DFT results

compound & space group & theory & remark & enthalpy of mixing ΔH_mix from the P1 end members BaGa₂SiSe₆ and BaAl₂SiSe₆ [meV atom⁻¹] \\
\hline
triclinic BaAlGaSiSe₆ & No. 1 & SOGGA11 & doubtful: it includes the strain energy of another functional's geometry & 0.341 \\